DFT results

r2SCAN meta-GGA run on VRh [Cmmm], (110) surface finished: work function = 4.71 eV
r2SCAN meta-GGA run on Zr2NiAl3 [R-3m], (20-25) surface finished: work function = 3.90 eV
r2SCAN+rVV10 run on tetragonal Hf3Sn [P42/n, #86], (110) face finished: work function = 4.00 eV
r2SCAN meta-GGA run on face-centered tetragonal indium metal, (001) face finished: work function = 3.96 eV [measured: In (I4/mmm): work function = 4.09 eV (polycrystal, photoelectric effect)]
r2SCAN meta-GGA run on orthorhombic Ba7In3O2 [Cmmm, #65], (100) face finished: work function = 2.36 eV
r2SCAN+rVV10 run on hexagonal PaAg2 [P6/mmm, #191], (10-11) face finished: work function = 3.74 eV
r2SCAN meta-GGA run on hexagonal Ta3V7Si6 [P-62m, #189], (10-12) face finished: work function = 4.43 eV
r2SCAN meta-GGA run on tetragonal MnPt8 [I4/mmm, #139], (301) face finished: work function = 5.48 eV
r2SCAN meta-GGA run on cubic NbOs [Pm-3m, #221], (211) face finished: work function = 4.13 eV
DFT-LDA run on FeSi-type cobalt monosilicide, (100) face, NSP calculation finished: work function = 4.81 eV [measured: CoSi (P213): work function = 4.87 eV (polycrystal)]
GGA-PBEsol run on Sc2Au [Pnma], (201) surface finished: work function = 3.44 eV
r2SCAN+rVV10 run on tetragonal NbZnAl2 [P4/mmm, #123], (212) face finished: work function = 4.40 eV
r2SCAN meta-GGA run on tetragonal ZrAu2 [I4/mmm, #139], (110) face finished: work function = 4.38 eV
r2SCAN+rVV10 run on tetragonal ZrRhCu2 [I4/mmm, #139], (116) face finished: work function = 4.11 eV
r2SCAN meta-GGA run on RuBe3 [I4/mmm], (213) surface finished: work function = 4.67 eV
r2SCAN meta-GGA run on HfNb2B4 [Immm], (015) surface finished: work function = 4.42 eV
r2SCAN meta-GGA run on orthorhombic RuB4 (ruthenium tetraboride) [Pmmn, #59], (100) face finished: work function = 5.04 eV
r2SCAN+rVV10 run on orthorhombic Dy3Cu6Sn5 [Immm, #71], (031) face finished: work function = 3.81 eV
r2SCAN meta-GGA run on ZrFe2SiC [Cmcm], (112) surface finished: work function = 4.30 eV
r2SCAN meta-GGA run on Ca3Bi2O [Cmcm], (150) surface finished: work function = 3.76 eV
GGA-PBEsol run on hexagonal CaNi4B [P6/mmm, #191], (10-11) face, NSP calculation finished: work function = 3.73 eV
r2SCAN meta-GGA run on Pd3Cd [I4/mmm], (112) surface finished: work function = 4.82 eV
r2SCAN meta-GGA run on Zr2AlSi2 [P4/mbm], (211) surface finished: work function = 4.18 eV
r2SCAN meta-GGA run on Li [Fm-3m], (100) surface finished: work function = 3.15 eV [measured: Li (Im-3m): work function = 2.93 eV (polycrystal, field emission)]